DFT results

compound & system & functional & remark & classical capture barrier from the configuration-coordinate curves (hole capture at charge -3) [eV] \\
\hline
monoclinic HfO₂ & Hᵢ-Oᵢ associate, μ_tot(q = -2) = 1 μB, μ_tot(q = -3) = 0 μB, q = -3 in a metastable atomic configuration & hybrid DFT (HSE06) & one charge is never the lowest (negative U); the pair isn't bound at some charges; the carrier moves to other atoms on the way, and a lower barrier may exist; one vibration describes it poorly; the host also self-traps holes; such barriers missed their lab check, and real ones can be far lower & 0.50 \\